Calculated properties

[r²SCAN+U] trigonal potassium iron oxide (K₂Fe₅O₈) (P3̄, trigonal): total magnetic moment per atom = 0.24 μB/atom
[r²SCAN+U] CoZrBr6 (P-31c): theoretical E_g = 2.74 eV
[r²SCAN+rVV10] monoclinic B₂CoF₂O₄ (Cm, monoclinic): total magnetic moment per atom = 0.00 μB/atom
[DFT-r2SCAN] hexagonal intermetallic LaIrSn (P6̄2m, hexagonal): reaction energy for releasing solid La = 1.9 eV per La atom
[DD-RSH-CAM with spin-orbit coupling] monoclinic rubidium barium bromide (RbBa₂Br₅) (P2₁/c, monoclinic): theoretical smallest vertical gap relative to the band gap E_g, both from DD-RSH-CAM = 0.00 eV
[DFT-r2SCAN] LiTaWO6 (R3): E_form = -2.57 eV per atom
[DFT-r2SCAN] GdBiHfO2 (I4mm): E_form = -2.59 eV per atom
[r²SCAN+rVV10] trigonal lithium rhodium telluride (LiRhTe₂) (P3̄m1, trigonal): ρ = 7.08 g/cm3, energy relative to competing phases = 34 meV/atom, cohesive energy = 3.80 eV per atom, electronic density of states at the Fermi level N(E_F) = 0.23 per eV per atom
[DFT-r2SCAN] hexagonal scandium tantalum vanadium boride (ScTaVB₆) (P6̄m2, hexagonal), without spin polarization: bulk modulus B = 265 GPa
[r²SCAN+rVV10] hexagonal cesium tantalum selenide (CsTaSe₃) (P6₃/mmc, hexagonal): E_form = -1.16 eV per atom
[DFT-PBE] tetragonal strontium platinum germanide (SrPtGe₃) (I4mm, tetragonal): E_form = -0.63 eV per atom
[DFT-r2SCAN] Ni2ZnSi (P21/m): ρ = 7.57 g/cm3, energy relative to competing phases = 111 meV/atom, cohesive energy = 4.18 eV per atom, electronic density of states at the Fermi level N(E_F) = 0.42 per eV per atom